Computed values

| crystal | space group | system | method | result |
|---|---|---|---|---|
| SnSi3 | Imm2, no. 44 | (010) face, 13.2 Å film, hydrogen-capped | hybrid DFT (HSE06) | computed VBM–CBM gap 0.87 eV |
| TiRhPdCu | Pmmm, no. 47 | neutral antisite Ti on the Cu sublattice, 32-atom cell | hybrid DFT (HSE06) | electronic density of states near the Fermi level (within about 0.4 eV) 0.340 states/eV per atom |